compound & space group & functional & hole conductivity effective mass (directional harmonic mean) [m0] \\
\hline
Y2Sc2AlN5 & C2/m & PBE & 0.406 \\
ordered AlP$_{0.6}$As$_{0.4}$ & No. 160 & TPSS & 0.366 \\